Relaxed structures from a DFT study of interstitial C near the interface of amorphous Al2O3 on amorphous InGaZn4O7

They can include metastable forms and reference structures, such as a clean host or a free molecule. Learned potentials proposed many of the starting structures, and made any amorphous part.

A periodic cell (Al52CGa11In11O155Zn44, charge +3, net moment 1 μB), relaxed in r2SCAN:
274
Lattice="11 0 0 0 11 0 0 0 25.5228" pbc="T T T"
Al 3.573 1.324 0.025
Zn 3.529 4.346 0.03
O 2.143 0.282 0.068
Zn 0.504 1.31 0.114
O 5.476 3.901 0.158
Zn 2.38 6.811 0.168
O 8.494 7.705 0.208
Al 10.64 4.584 0.331
Zn 10.498 7.878 0.406
Zn 5.053 8.614 0.375
Ga 6.624 0.507 0.452
In 7.449 5.782 0.566
O 6.964 9.734 0.627
O 3.169 8.758 0.775
Zn 8.567 2.405 1.341
O 2.954 5.559 1.466
O 5.95 7.144 1.478
O 3.905 1.876 1.692
O 10.351 1.604 1.788
O 7.662 4.051 1.998
O 6.769 1.413 2.096
O 10.758 4.492 2.149
In 7.689 8.406 2.123
In 5.588 3.213 2.232
O 0.74 7.623 2.153
Zn 4.387 6.487 2.428
Zn 1.28 5.761 2.532
Zn 2.273 8.842 2.541
Zn 10.647 10.925 2.666
O 8.735 6.699 2.758
Ga 2.966 0.94 2.988
O 9.417 9.48 2.956
O 1.585 10.644 3.014
Zn 0.279 2.786 3.121
Zn 6.156 0.269 3.484
O 4.774 4.843 3.457
Zn 10.354 7.735 3.53
In 8.954 4.811 3.588
O 3.644 7.843 3.66
O 6.84 9.42 3.728
O 4.279 10.844 3.728
O 2.046 2.368 3.784
Zn 5.05 8.924 4.406
O 4.924 2.421 4.523
O 1.865 5.467 4.459
Ga 8.607 10.18 4.547
In 3.269 3.814 4.697
Zn 5.96 5.583 4.747
O 10.236 0.252 4.785
O 10.262 3.412 4.77
O 7.414 4.365 4.929
O 0.791 8.425 4.914
Zn 1.06 10.404 5.007
O 7.396 0.554 5.127
Zn 2.46 7.303 5.132
O 9.724 6.311 5.226
Zn 4.289 0.664 5.559
In 6.754 2.564 5.697
O 6.428 7.119 5.716
In 0.332 4.905 5.84
O 8.823 8.912 5.868
Zn 9.775 1.737 5.954
Ga 8.202 7.127 6.034
O 2.462 0.196 6.133
O 4.985 9.671 6.195
O 1.943 3.65 6.634
O 4.613 4.798 6.597
In 10.627 8.139 6.652
Zn 6.629 10.745 6.83
O 3.18 7.58 6.93
O 5.465 1.361 7.052
Zn 1.712 1.677 7.056
O 8.29 2.341 7.159
C 5.479 4.078 7.153
Zn 5.726 8.255 7.325
Zn 3.156 9.63 7.277
O 0.472 6.284 7.437
O 10.884 1.499 7.606
O 0.957 9.3 7.731
O 8.777 7.166 7.847
Zn 3.971 6.264 8.15
O 5.907 4.016 8.295
Zn 1.702 7.531 8.341
O 6.826 9.636 8.367
Ga 2.066 3.889 8.546
Zn 4.297 1.183 8.626
Zn 9.855 2.876 8.602
O 5.722 6.841 8.639
Zn 7.131 2.202 8.703
Zn 0.274 10.872 8.676
O 2.635 2.138 8.874
O 3.958 10.288 8.935
Zn 10.232 5.762 8.999
Zn 7.383 5.858 8.976
O 8.698 4.52 9.217
O 0.399 4.027 9.332
O 3.182 5.046 9.316
In 8.393 8.724 9.418
O 9.692 10.282 9.668
O 5.814 1.435 9.904
O 2.601 7.659 9.965
O 8.665 2.105 10.055
Zn 5.741 10.287 10.116
O 1.304 0.004 10.318
O 10.623 7.166 10.263
O 7.63 7.151 10.524
Zn 5.63 7.329 10.557
In 2.951 9.623 10.742
Ga 8.71 0.447 10.835
In 2.261 1.732 11.048
Ga 8.448 3.717 11.1
Ga 1.233 7.25 11.161
O 7.413 10.206 11.151
O 6.636 3.966 11.284
Zn 3.553 5.099 11.289
O 4.882 8.911 11.325
Ga 5.5 2.493 11.397
Zn 0.486 4.409 11.356
Zn 10.91 10.056 11.493
O 3.801 3.179 11.572
O 3.67 0.346 11.757
O 9.668 4.957 11.763
Zn 9.12 6.961 11.796
O 5 6.163 12.007
O 0.774 2.686 12.138
O 1.767 5.735 12.095
O 1.306 8.843 12.061
O 9.838 0.465 12.242
O 9.505 8.699 12.607
O 8.486 2.674 12.834
Zn 6.532 5.309 12.803
Zn 7.814 9.582 13.011
O 5.765 1.584 13.076
Zn 4.779 7.848 13.072
Ga 10.237 2.056 13.172
Al 4.245 0.518 13.396
O 8.081 6.239 13.589
Zn 0.071 8.587 13.723
Zn 9.724 5.269 13.781
O 3.031 7.525 13.885
Ga 7.168 2.429 14.105
Zn 4.348 3.277 14.051
Al 2.037 6.056 14.07
O 6.431 8.322 14.087
O 3.284 1.647 14.229
Zn 1.649 2.651 14.188
O 2.744 4.404 14.239
O 0.239 6.661 14.201
O 6.213 4.064 14.317
O 4.289 9.956 14.305
O 0.283 1.235 14.396
O 10.518 3.692 14.383
O 7.253 10.644 14.564
O 1.283 9.63 14.84
Al 7.633 7.297 14.976
Al 2.899 8.921 14.95
Al 5.845 9.755 15.246
Al 0.393 10.995 15.558
O 7.84 1.891 15.74
O 9.126 7.795 15.821
O 9.736 10.404 15.927
Al 8.162 0.183 15.957
O 4.355 5.688 16
O 1.813 6 15.978
Al 0.163 6.714 16.046
O 4.602 3.237 16.14
Al 10.76 3.749 16.115
Al 5.907 4.766 16.059
Al 2.978 4.42 16.153
O 6.846 6.36 16.212
O 1.5 3.237 16.253
O 5.352 0.148 16.525
O 10.101 5.391 16.562
O 3.223 8.411 16.592
O 6.438 8.897 16.686
O 7.394 4.132 16.982
Al 9.757 8.964 16.971
O 0.895 0.523 17.076
Al 4.839 1.768 17.089
O 0.355 8.192 17.062
O 9.854 2.838 17.249
Al 3.522 6.489 17.405
Al 1.609 1.986 17.539
Al 7.956 2.505 17.533
Al 8.548 5.35 17.531
O 7.752 0.043 17.706
Al 6.433 7.452 17.792
Al 1.942 8.648 17.818
O 3.284 1.523 17.921
O 3.074 4.72 17.928
Al 6.098 10.243 17.96
O 6.156 2.314 18.201
O 5.034 6.546 18.427
O 7.789 6.59 18.558
O 2.426 7.192 18.621
O 9.466 9.424 18.665
O 2.212 10.027 18.84
O 1.088 2.93 18.933
O 8.772 1.903 19.119
Al 10.188 3.064 19.106
O 9.176 4.571 19.09
O 5.976 8.817 19.061
Al 8.937 0.14 19.243
Al 3.316 0.339 19.241
O 5.076 0.117 19.303
Al 2.493 4.175 19.473
Al 5.728 3.084 19.713
O 3.921 3.091 20.103
O 6.441 4.679 20.055
O 1.119 5.287 20.057
Al 8.174 5.611 20.14
Al 5.176 5.918 20.071
Al 9.982 8.496 20.066
O 0.708 8.398 20.152
O 10.661 0.238 20.27
Al 1.995 6.954 20.318
Al 1.171 10.13 20.41
O 9.319 6.985 20.478
Al 5.014 8.642 20.547
O 3.553 5.572 20.638
O 7.74 10.793 20.56
Al 6.082 0.325 20.821
O 2.432 0.419 20.79
O 10.51 3.024 20.956
O 3.281 8.34 20.971
O 5.886 2.044 21.146
O 5.82 7.156 21.186
Al 0.542 4.367 21.412
Al 10.717 1.418 21.668
O 9.5 9.176 21.664
O 5.282 9.978 21.657
Al 4.239 2.603 21.832
O 8.339 5.537 22.026
O 2.143 3.769 22.069
O 1.794 6.627 22.136
Al 8.988 7.287 22.192
Al 8.37 10.466 22.236
O 0.94 10.043 22.371
O 9.211 1.108 22.532
Al 3.254 5.335 22.493
Al 2.326 0.302 22.575
Al 2.926 8.08 22.727
O 3.934 1.138 22.79
O 4.666 4.062 22.807
O 6.812 0.302 23.038
O 1.032 1.59 22.966
O 10.767 4.809 22.973
O 7.596 7.922 23.019
Al 5.928 7.226 23.059
O 4.163 6.841 23.173
Al 8.936 4.559 23.317
O 10.377 7.483 23.314
O 7.518 3.37 23.394
Al 10.58 9.304 23.369
Al 5.042 10.565 23.376
Al 7.871 1.653 23.531
O 3.233 9.842 23.512
Al 0.761 6.356 23.638
Al 1.599 3.252 23.762
O 8.929 9.929 23.92
Al 5.996 4.198 23.957
O 2.275 5.111 24.119
O 5.736 8.862 24.119
O 6.461 5.867 24.182
O 1.878 7.873 24.205
Al 7.661 8.872 24.561
O 2.962 2.711 24.76
Al 2.082 9.544 25.017
O 5.009 0.4 25.096
O 0.359 3.163 25.113
O 9.035 4.727 25.112
O 0.255 9.542 25.107
O 7.996 1.488 25.271
O 0.342 6.138 25.447

A periodic cell (Al52CGa11In11O155Zn44, charge +4), relaxed in r2SCAN:
274
Lattice="11 0 0 0 11 0 0 0 25.5228" pbc="T T T"
O 2.16 0.247 0.149
Zn 0.414 1.122 0.105
Al 3.567 1.297 0.099
Zn 3.503 4.229 0.102
O 5.45 3.784 0.184
O 8.561 7.791 0.212
Al 10.549 4.475 0.265
Zn 10.544 7.889 0.395
Zn 5.138 8.814 0.433
Ga 6.613 0.522 0.508
In 7.516 5.859 0.637
O 7.002 9.758 0.631
O 3.249 8.759 0.713
O 3.029 5.701 1.228
Zn 8.602 2.236 1.438
O 5.965 7.257 1.384
O 10.354 1.401 1.81
O 3.907 1.829 1.77
O 7.681 3.882 2.041
Zn 1.211 5.807 2.007
O 10.7 4.407 2.059
O 0.632 7.681 2.123
In 7.705 8.443 2.142
O 6.822 1.31 2.168
In 5.673 3.147 2.275
Zn 4.45 6.51 2.275
Zn 2.275 8.75 2.421
O 8.421 6.518 2.548
Ga 3.016 0.776 3.031
Zn 0.231 2.764 2.971
Zn 10.71 10.875 2.967
O 1.681 10.479 3.106
O 9.438 9.381 3.215
O 4.823 4.894 3.307
O 3.694 7.825 3.519
In 8.789 4.75 3.579
Zn 10.415 7.654 3.616
O 1.994 2.23 3.744
Zn 6.279 0.473 3.803
O 6.791 9.403 3.795
O 4.415 10.874 3.856
O 1.788 5.287 4.074
O 5.223 2.56 4.447
In 3.302 3.755 4.381
Zn 5.011 8.871 4.479
O 10.067 3.305 4.625
Zn 5.759 5.754 4.743
Zn 2.439 7.042 4.722
Ga 8.41 9.755 4.74
O 10.699 0.457 4.903
O 9.706 6.252 4.901
O 0.9 8.189 4.957
O 7.768 0.415 5.238
Zn 1.224 10.103 5.224
O 7.39 4.78 5.32
In 0.279 4.852 5.527
Zn 1.139 1.649 5.615
O 6.384 7.307 5.637
Zn 9.347 1.678 5.654
Zn 4.32 0.308 5.761
Ga 8.15 6.776 5.951
O 4.298 4.694 6.109
O 8.968 8.607 6.052
O 2.462 0.346 6.18
In 6.306 3.148 6.226
O 1.72 3.45 6.259
O 4.404 9.312 6.314
O 3.235 6.611 6.516
In 10.884 7.926 6.791
C 3.605 5.456 6.891
O 5.459 1.293 6.976
Zn 7.163 0.257 7.167
O 8.109 2.143 7.223
O 0.253 5.986 7.252
Zn 5.772 8.373 7.295
O 0.853 9.613 7.351
Zn 2.829 9.71 7.508
O 0.047 1.69 7.602
O 8.413 6.71 7.781
Ga 1.386 2.996 8.025
O 3.311 5.109 8.098
O 5.959 3.972 8.239
O 6.937 9.694 8.275
Zn 4.314 1.107 8.522
Zn 9.649 2.753 8.537
Zn 0.235 10.981 8.555
Zn 10.019 5.589 8.738
O 5.456 6.974 8.688
Zn 7.037 5.63 8.81
Zn 3.593 7.023 8.783
O 2.85 2.354 8.941
Zn 7.098 2.59 8.991
O 4.01 10.298 8.997
In 8.496 8.475 9.117
Zn 4.291 3.77 9.197
O 0.254 3.893 9.155
O 8.545 4.38 9.302
O 2.254 8.138 9.273
O 9.639 10.212 9.55
O 10.337 7.252 9.805
O 5.768 1.46 9.941
Zn 5.745 10.24 10.096
O 1.274 0.097 10.241
O 8.663 2.044 10.161
O 7.594 7.094 10.42
Ga 1.059 7.327 10.44
Zn 5.718 7.342 10.639
Ga 8.628 0.315 10.732
In 2.892 9.685 10.727
In 2.274 1.807 11.007
O 1.837 5.771 11.014
O 3.917 3.394 11.143
Zn 0.486 4.417 11.055
Ga 8.511 3.738 11.159
O 7.29 10.228 11.245
O 4.742 8.855 11.312
Zn 10.861 9.989 11.299
O 6.689 3.929 11.422
Ga 5.537 2.467 11.473
O 9.742 5.042 11.728
Zn 9.043 6.971 11.703
O 1.24 8.674 11.732
O 3.633 0.419 11.772
O 0.717 2.738 12.023
Zn 3.427 5.198 11.951
O 5.066 6.197 12.133
O 9.776 0.334 12.169
O 9.55 8.635 12.556
O 8.597 2.752 12.943
Zn 6.609 5.326 12.871
Ga 10.256 1.907 12.993
Zn 7.919 9.637 13.034
Zn 4.847 7.94 13.097
O 5.741 1.657 13.159
Al 4.186 0.649 13.415
Zn 0.246 8.522 13.511
O 8.156 6.242 13.646
Zn 9.871 5.333 13.721
O 2.778 4.681 13.781
O 3.181 1.923 13.985
O 3.112 7.64 13.961
Zn 1.522 2.906 14.084
O 6.489 8.408 14.102
Ga 7.217 2.46 14.157
Zn 4.339 3.43 14.208
O 0.443 6.728 14.29
O 0.241 1.336 14.363
O 6.22 4.086 14.402
O 4.307 10.119 14.353
O 10.792 3.906 14.458
Al 2.232 6.213 14.477
O 7.307 10.731 14.58
O 1.317 9.721 14.659
Al 7.67 7.339 14.994
Al 2.929 9.076 14.978
Al 5.898 9.84 15.264
Al 0.397 0.028 15.455
O 7.863 1.95 15.808
O 9.171 7.787 15.875
O 9.758 10.447 15.922
Al 8.193 0.24 16.001
O 4.284 5.579 16.042
Al 5.976 4.846 16.097
Al 0.155 6.806 16.1
O 4.578 3.166 16.21
Al 10.878 3.863 16.189
O 1.862 6 16.208
O 6.729 6.469 16.174
O 1.624 3.252 16.301
Al 3.108 4.25 16.511
O 5.396 0.179 16.569
O 3.21 8.487 16.598
O 10.187 5.466 16.691
O 6.471 8.948 16.709
O 1.002 0.494 16.96
O 7.462 4.234 16.988
O 0.401 8.3 17.046
Al 9.781 9.024 16.981
Al 4.899 1.743 17.215
O 9.927 2.926 17.269
Al 3.475 6.485 17.469
Al 1.628 1.938 17.573
Al 8.011 2.595 17.559
Al 8.65 5.378 17.628
O 7.782 0.046 17.736
Al 6.422 7.484 17.8
Al 1.962 8.71 17.856
O 3.312 1.541 17.987
Al 6.137 10.255 18.007
O 6.215 2.404 18.237
O 3.157 4.716 18.162
O 5.025 6.555 18.431
O 7.789 6.615 18.556
O 2.424 7.237 18.656
O 9.489 9.443 18.68
O 2.241 10.076 18.876
O 1.111 2.896 18.965
O 8.829 1.915 19.096
Al 10.23 3.085 19.145
O 5.94 8.822 19.089
O 9.167 4.574 19.163
O 5.138 0.189 19.324
Al 8.96 0.154 19.259
Al 3.364 0.365 19.316
Al 2.494 4.13 19.675
Al 5.759 3.11 19.773
O 6.426 4.723 20.08
O 1.083 5.296 20.079
Al 5.138 5.934 20.099
O 0.703 8.408 20.128
Al 9.977 8.506 20.085
O 3.956 3.057 20.199
Al 8.142 5.634 20.184
O 10.685 0.253 20.297
Al 1.949 6.96 20.342
Al 1.192 10.133 20.44
O 9.305 6.998 20.503
Al 4.986 8.647 20.588
O 7.768 10.796 20.564
O 3.531 5.562 20.705
O 2.458 0.422 20.831
Al 6.128 0.34 20.895
O 10.505 3.052 20.98
O 3.252 8.335 20.993
O 5.966 2.072 21.19
O 5.743 7.157 21.26
Al 0.47 4.436 21.466
Al 10.719 1.447 21.68
O 9.521 9.185 21.681
O 5.253 9.998 21.657
Al 4.341 2.583 21.908
O 2.067 3.781 22.05
O 8.297 5.555 22.039
O 1.751 6.633 22.171
Al 8.996 7.286 22.232
Al 8.402 10.491 22.244
O 1.012 9.946 22.355
O 9.211 1.143 22.539
Al 3.193 5.306 22.524
Al 2.357 0.284 22.599
Al 2.792 8.146 22.721
O 3.975 1.122 22.817
O 4.639 4.074 22.864
O 6.812 0.31 22.997
O 1.046 1.535 22.953
O 10.694 4.83 23.017
Al 5.915 7.248 23.134
O 7.599 7.911 23.052
Al 8.866 4.558 23.326
O 4.083 6.89 23.316
O 7.465 3.368 23.382
O 10.379 7.489 23.357
Al 10.596 9.305 23.372
Al 5.049 10.556 23.4
Al 7.857 1.663 23.548
O 3.228 9.844 23.537
Al 1.567 3.186 23.773
Al 0.752 6.342 23.758
O 8.943 9.962 23.909
Al 5.978 4.194 24.037
O 2.236 5.068 24.114
O 5.752 8.901 24.113
O 6.405 5.877 24.255
O 1.826 7.867 24.258
Al 7.699 8.899 24.573
O 2.93 2.651 24.778
O 5.006 0.376 25.136
O 0.281 3.036 25.07
O 8.941 4.702 25.101
Al 2.086 9.537 25.054
O 0.262 9.632 25.077
Zn 3.169 6.827 25.186
O 7.966 1.491 25.281
O 0.27 6.047 25.506

A periodic cell (Al52CGa11In11O155Zn44, charge +3, net moment 1 μB), relaxed in r2SCAN:
274
Lattice="11 0 0 0 11 0 0 0 25.5228" pbc="T T T"
Zn 10.284 7.808 0.011
Zn 0.513 1.354 0.093
O 5.535 3.95 0.072
O 8.364 7.584 0.09
Ga 6.605 0.431 0.428
Al 10.637 4.568 0.38
Zn 5.074 8.495 0.388
In 7.333 5.612 0.482
Zn 2.141 7.022 0.581
O 6.952 9.655 0.625
O 3.237 8.851 0.803
Zn 8.539 2.321 1.374
O 3.034 5.518 1.454
O 5.968 6.997 1.468
O 3.868 1.874 1.63
O 10.34 1.555 1.745
O 7.661 3.992 2.01
O 6.682 1.313 2.076
In 5.569 3.147 2.091
In 7.76 8.225 2.06
O 10.821 4.412 2.183
O 1.26 7.497 2.366
Zn 4.449 6.329 2.532
Zn 10.704 10.83 2.486
Zn 1.427 5.528 2.659
O 9.019 6.656 2.676
Zn 2.739 8.972 2.719
O 9.512 9.385 2.833
Ga 2.949 0.939 2.941
O 1.576 10.618 2.962
Zn 0.235 2.68 3.171
Zn 10.601 7.721 3.333
Zn 6.064 10.924 3.314
O 4.788 4.584 3.501
O 4.155 10.622 3.493
In 8.981 4.807 3.617
O 6.933 9.18 3.671
O 2.033 2.315 3.791
O 3.913 7.722 3.819
Ga 8.688 10.073 4.398
O 1.917 5.348 4.581
O 7.419 0.417 4.743
O 4.817 2.059 4.687
O 10.229 0.21 4.759
O 10.23 3.32 4.814
Zn 5.986 5.316 4.82
Zn 5.436 8.501 4.783
In 3.289 3.627 4.86
Zn 1.006 10.38 4.93
O 7.472 4.155 4.952
Zn 2.429 7.262 5.023
O 0.752 8.386 4.951
In 6.807 2.288 5.334
O 9.617 6.249 5.347
Zn 4.249 0.263 5.412
O 6.396 6.952 5.64
In 0.293 4.828 5.881
Zn 9.765 1.654 5.998
O 8.72 9.011 5.955
O 2.42 0.118 6.118
Ga 8.132 7.182 6.082
O 5.404 9.895 6.198
O 4.734 4.549 6.543
O 1.915 3.549 6.697
In 10.625 8.085 6.704
O 3.177 7.615 6.845
Zn 7.248 10.642 6.78
O 7.919 1.616 7.018
Zn 1.706 1.601 7.111
O 4.94 2.466 7.307
Zn 2.648 9.525 7.339
C 5.3 3.681 7.378
O 0.464 6.235 7.464
Zn 4.437 6.254 7.563
O 10.828 1.564 7.687
O 0.769 9.381 7.795
O 8.762 7.22 7.888
Zn 5.348 8.978 7.966
O 6.237 4.068 8.144
Zn 2.042 6.889 8.338
Ga 2.197 3.871 8.566
O 5.77 7.119 8.563
O 6.939 9.96 8.602
Zn 7.284 2.311 8.701
O 3.908 10.21 8.716
Zn 4.264 1.143 8.785
Zn 0.203 10.92 8.791
Zn 10.144 2.938 8.869
Zn 7.395 5.886 8.883
O 2.602 2.109 8.98
O 3.268 5.28 8.98
Zn 10.244 5.826 9.027
O 8.783 4.508 9.193
O 0.581 4.155 9.458
In 8.407 8.74 9.456
O 5.877 1.549 9.864
O 9.694 10.3 9.851
O 2.476 7.708 9.951
O 8.747 2.15 10.097
O 10.499 7.229 10.327
O 1.342 0.076 10.416
O 7.606 7.138 10.514
Zn 5.626 7.307 10.51
Zn 5.756 10.521 10.499
In 2.929 9.631 10.643
Ga 8.716 0.512 10.938
Ga 8.471 3.784 11.117
Zn 3.515 5.308 11.068
Ga 1.127 7.352 11.155
O 4.846 8.896 11.246
In 2.288 1.79 11.259
Ga 5.488 2.664 11.295
O 6.665 4.087 11.256
O 3.99 0.352 11.438
O 3.797 3.376 11.374
O 7.406 10.355 11.393
Zn 0.505 4.5 11.461
Zn 10.938 10.137 11.599
O 9.657 5.015 11.822
Zn 9.047 7.004 11.831
O 4.971 6.204 11.997
O 0.631 2.732 12.141
O 1.788 5.852 12.079
O 1.315 8.9 12.11
O 9.82 0.478 12.378
O 9.492 8.689 12.718
O 8.409 2.685 12.827
Zn 6.499 5.355 12.815
Zn 4.785 7.913 13.023
O 5.65 1.769 13.057
Zn 7.905 9.689 13.147
Al 4.253 0.557 13.183
Ga 10.16 2.121 13.227
O 2.952 1.658 13.433
O 8.022 6.298 13.623
Zn 9.707 5.394 13.835
Zn 0.065 8.585 13.788
Zn 4.251 3.285 13.897
O 3.074 7.598 13.914
Ga 7.118 2.461 14.124
Al 2.103 6.113 14.07
O 6.384 8.437 14.083
Zn 1.538 2.719 14.209
O 2.669 4.415 14.221
O 4.253 10.117 14.235
O 0.314 6.667 14.296
O 10.406 3.771 14.425
O 6.179 4.096 14.36
O 0.159 1.363 14.539
O 7.181 10.775 14.588
O 1.249 9.734 14.807
Al 2.878 9.053 14.902
Al 7.601 7.427 14.966
Al 5.787 9.838 15.255
Al 0.327 0.037 15.59
O 7.809 1.951 15.76
O 4.182 2.849 15.845
O 9.091 7.822 15.83
O 9.678 10.422 15.935
Al 8.12 0.233 15.993
Al 6.063 4.922 15.998
O 1.976 6.046 16.049
Al 10.7 3.74 16.141
Al 2.987 4.255 16.136
O 4.394 5.446 16.056
Al 0.317 6.697 16.134
O 6.734 6.527 16.156
O 1.421 3.222 16.272
O 5.282 0.141 16.55
O 3.25 8.614 16.532
O 10.206 5.425 16.657
O 6.487 8.981 16.674
O 7.468 4.251 16.942
O 0.384 8.233 17.049
Al 9.755 8.969 16.965
O 0.839 0.511 17.126
Al 4.722 1.739 17.061
O 9.791 2.868 17.299
Al 3.475 6.309 17.413
Al 7.904 2.566 17.528
Al 1.549 1.978 17.593
Al 8.659 5.385 17.611
O 7.707 0.122 17.735
Al 6.398 7.496 17.761
Al 2.012 8.689 17.778
O 3.055 4.585 17.941
O 3.219 1.514 17.976
Al 6.074 10.274 17.968
O 6.051 2.454 18.073
O 5.012 6.523 18.375
O 7.766 6.612 18.525
O 2.433 7.189 18.567
O 9.442 9.451 18.652
O 2.239 10.02 18.869
O 1.021 2.925 18.976
O 5.895 8.826 19.022
Al 8.908 0.175 19.247
O 8.676 1.951 19.156
Al 10.132 3.068 19.159
O 9.173 4.607 19.157
O 5.098 0.175 19.315
Al 3.324 0.344 19.284
Al 2.462 4.144 19.529
Al 5.693 3.076 19.683
O 6.42 4.671 20.035
O 1.084 5.314 20.041
Al 5.15 5.905 20.021
O 3.903 3.052 20.103
O 0.689 8.406 20.132
Al 9.964 8.524 20.053
O 10.643 0.266 20.25
Al 8.119 5.644 20.162
Al 1.974 6.977 20.291
Al 1.161 10.14 20.4
O 9.262 7.03 20.466
Al 4.975 8.626 20.526
O 3.526 5.551 20.586
O 7.739 10.754 20.561
O 2.413 0.432 20.804
Al 6.095 0.315 20.86
O 10.453 3.037 20.999
O 3.26 8.319 20.964
O 5.898 2.045 21.122
O 5.818 7.14 21.115
Al 0.499 4.397 21.403
O 5.259 9.952 21.64
Al 10.709 1.419 21.678
O 9.542 9.183 21.679
Al 4.241 2.562 21.812
O 2.109 3.769 21.989
O 8.361 5.542 22.026
O 1.78 6.65 22.128
Al 9.004 7.286 22.197
Al 8.355 10.422 22.241
Al 3.236 5.316 22.444
O 0.926 10.063 22.353
O 9.216 1.056 22.545
Al 2.31 0.296 22.588
O 4.647 4.04 22.742
Al 2.928 8.039 22.749
O 3.935 1.106 22.776
O 7.572 7.97 22.919
O 6.798 0.279 22.995
O 1.028 1.602 22.959
O 10.769 4.832 22.977
Al 5.925 7.204 22.985
O 4.176 6.795 23.098
O 7.539 3.342 23.345
Al 8.959 4.541 23.31
Al 10.581 9.337 23.334
O 10.395 7.484 23.355
Al 5.011 10.522 23.366
Al 7.869 1.623 23.524
O 3.213 9.806 23.488
Al 1.606 3.271 23.731
Al 0.848 6.331 23.692
Al 6.003 4.178 23.843
O 8.905 9.887 23.937
O 2.244 5.071 24.05
O 6.485 5.839 24.048
O 5.707 8.814 24.099
O 1.951 7.799 24.294
Al 7.587 8.842 24.521
O 3.005 2.739 24.702
Al 2.099 9.52 25.028
O 4.998 0.375 25.055
O 0.382 3.191 25.098
O 9.041 4.691 25.108
O 0.255 9.489 25.081
O 7.956 1.456 25.261
O 2.119 0.296 25.483
Al 3.564 1.324 25.483
Zn 3.514 4.428 25.474
O 0.319 6.143 25.496
